First-principles data

At the DD-RSH-CAM with spin-orbit coupling level, BaLu2Hf4S12 (P-1) shows a calculated DD-RSH-CAM direct–fundamental gap difference E_g,dir − E_g of 0.52 eV.
According to DD-RSH-CAM with spin-orbit coupling, the barium tungsten sulfide BaWS₄ (I4₁/a) has a calculated DD-RSH-CAM direct–fundamental gap difference E_g,dir − E_g of 0.08 eV.
At the DD-RSH-CAM with spin-orbit coupling level, tungsten tetrafluoride (WF₄) (Immm) shows a calculated DD-RSH-CAM direct–fundamental gap difference E_g,dir − E_g of 0.27 eV.
At the DD-RSH-CAM level, h-BN-type magnesium oxide shows a calculated DD-RSH-CAM direct–fundamental gap difference E_g,dir − E_g of 0.00 eV.
According to DD-RSH-CAM with spin-orbit coupling, the indium aluminum nitride In₃AlN₄ (Pmn2₁) has a calculated DD-RSH-CAM direct–fundamental gap difference E_g,dir − E_g of 0.00 eV.
According to DD-RSH-CAM with spin-orbit coupling, Bi₃IO₄ (P4/mmm) has a calculated DD-RSH-CAM direct–fundamental gap difference E_g,dir − E_g of 0.30 eV.
At the DD-RSH-CAM with spin-orbit coupling level, Ba₂HHfLuO₅ (Cmcm) shows a calculated DD-RSH-CAM direct–fundamental gap difference E_g,dir − E_g of 0.00 eV.
According to DD-RSH-CAM with spin-orbit coupling, TlGaO3 (Pnma) has a calculated DD-RSH-CAM direct–fundamental gap difference E_g,dir − E_g of 0.00 eV.
At the DD-RSH-CAM with spin-orbit coupling level, chalcopyrite As₂BeSi shows a calculated DD-RSH-CAM direct–fundamental gap difference E_g,dir − E_g of 0.02 eV.
According to DD-RSH-CAM, rock-salt MgS (Fm-3m) has a calculated DD-RSH-CAM direct–fundamental gap difference E_g,dir − E_g of 1.04 eV.
At the DD-RSH-CAM with spin-orbit coupling level, zircon-type thorium germanate shows a calculated DD-RSH-CAM direct–fundamental gap difference E_g,dir − E_g of 0.03 eV.
At the DD-RSH-CAM with spin-orbit coupling level, AsGe₂P₃Zn₂ (C2) shows a calculated DD-RSH-CAM direct–fundamental gap difference E_g,dir − E_g of 0.13 eV.
At the DD-RSH-CAM with spin-orbit coupling level, AlLaO₆SrTi (R3) shows a calculated DD-RSH-CAM direct–fundamental gap difference E_g,dir − E_g of 0.03 eV.
At the DD-RSH-CAM with spin-orbit coupling level, the magnesium zirconium sulfide MgZrS₂ (P6₃/mmc) shows a calculated DD-RSH-CAM direct–fundamental gap difference E_g,dir − E_g of 0.76 eV.
According to DD-RSH-CAM with spin-orbit coupling, BBiO₅Ra (P-62c) has a calculated DD-RSH-CAM direct–fundamental gap difference E_g,dir − E_g of 0.00 eV.
At the DD-RSH-CAM with spin-orbit coupling level, the gallium aluminum antimonide GaAl₃Sb₄ (P-43m) shows a calculated DD-RSH-CAM direct–fundamental gap difference E_g,dir − E_g of 0.19 eV.